[GGA-PBEsol] Fe6SiSn2 (P-62m, no. 189): mass per unit volume = 8.252 g/cm³, mean nearest-neighbour distance = 2.389 Å, lattice constant a = 6.743 Å, cell length c = 3.069 Å, mean Sn–neighbor distance (9 nearest neighbors) = 2.631 Å